Simulation summary

MgCd2Zn3S6 (P3m1), Se substituting for S (site 3 of 6), 1 in 24; r2SCAN+D4 (remark: doubtful: it includes the strain energy of another functional's geometry); substitution energy: 0.47 eV